DFT results

* tetragonal ThCo2B2C [I4/mmm]: DFT (r2SCAN) formation energy per atom -0.42 eV atom⁻¹
* antiperovskite Ca3SnO [Pm-3m]: DFT-PBE magnetization M 0.00 μ_B/atom
* CsPt [Pm-3m]: DFT-PBE theoretical density 8.16 g/cc, E_hull (compound itself excluded from the hull) 803 meV/atom, cohesive energy per atom 2.36 eV atom⁻¹, density of states at the Fermi level 1.13 per eV per atom
* Li2(OH)I [Pnma]: DD-r2SCANH with spin-orbit coupling computed VBM–CBM gap 6.90 eV
* Pb solute in Ag at T = 400 °C: VASP (PBE) impurity–vacancy binding energy 0.291 eV, jump-rate prefactor 1.41 THz, log10 of the solute diffusion coefficient in cm²/s -10.96
* tetragonal Be3Te2IBr [I-42d], substitutional lithium on the beryllium site: the study of a defect (r2SCAN, against HSE06's band edges, with one trapped carrier's self-interaction removed) ΔHf of the defect at EF = E_VBM + Eg/2 in its most favorable growth limit 0.47 eV
* monoclinic AgAl5S8 [C2]: r2SCAN+rVV10 formation energy per atom -1.13 eV atom⁻¹
* orthorhombic LaLuSe3 [Cmcm]: hybrid DFT (HSE06) computed VBM–CBM gap 1.11 eV